Computed values

| Formula | Case | Method | Remark | Result |
|---|---|---|---|---|
| amorphous InGaZnO_x (In/Ga/Zn molar ratio 1/1/2) | hydroxyl's O at interstitial H (charge +1) | r2SCAN with half a core hole | such values missed their lab check; a learned potential made the glass; some sites include a lasting rearrangement of the glass | centroid of the O K-edge absorption (over 528 to 548 eV, with 1 eV broadening, calibrated to ZnO's measured peak, highest of 34 sites) 540.65 eV; scatter (1σ) of the centroid of the O K-edge absorption (over 34 sites) 0.27 eV; centroid of the O K-edge absorption (over 528 to 548 eV, with 1 eV broadening, calibrated to ZnO's measured peak, mean over the 4 sites where it's bonded to 1 Ga and 1 Zn) 540.09 eV; centroid of the O K-edge absorption (over 528 to 548 eV, with 1 eV broadening, calibrated to ZnO's measured peak, mean over the 7 sites where it's bonded to 2 In and 1 Zn) 539.78 eV; centroid of the O K-edge absorption (over 528 to 548 eV, with 1 eV broadening, calibrated to ZnO's measured peak, mean over the 3 sites where it's bonded to 1 In and 1 Ga) 540.15 eV; centroid of the O K-edge absorption (over 528 to 548 eV, with 1 eV broadening, calibrated to ZnO's measured peak, mean over the 3 sites where it's bonded to 1 In, 1 Ga and 1 Zn) 540.42 eV |
| InGaZnO4 (amorphous, low density, 5.24 g/cm³) | O atom (of those within 4 Å) whose 1s level changes most at an O vacancy (charge 0) | LAK with a full core hole on r2SCAN geometries | such values missed their lab check; a learned potential made the glass; some sites aren't minima in HSE06; some sites include a lasting rearrangement of the glass | centroid of the O K-edge absorption (over 528 to 548 eV, with 1 eV broadening, calibrated to ZnO's measured peak, mean over the 4 sites where it's bonded to 1 Ga and 2 Zn) 538.56 eV; centroid of the O K-edge absorption (over 528 to 548 eV, with 1 eV broadening, calibrated to ZnO's measured peak, mean over the 3 sites where it's bonded to 1 Ga and 3 Zn) 538.71 eV; centroid of the O K-edge absorption (over 528 to 548 eV, with 1 eV broadening, calibrated to ZnO's measured peak, mean over the 5 sites where it's bonded to 1 In and 2 Ga) 538.56 eV; centroid of the O K-edge absorption (over 528 to 548 eV, with 1 eV broadening, calibrated to ZnO's measured peak, mean over the 8 sites where it's bonded to 1 In, 1 Ga and 1 Zn) 538.50 eV; shift of the onset of the O K-edge absorption (relative to the same atom without the defect, mean over 33 sites) -0.23 eV; shift of the onset of the O K-edge absorption (relative to the same atom without the defect, lowest of 33 sites) -1.02 eV |